DFT results

BeCdSi$_2$As$_4$ [I-4], uniaxial strain ε = -1.5% along [001] / hybrid DFT (HSE06) / min. optical phonon freq. at Γ (imag. as negative) 78.68 cm⁻¹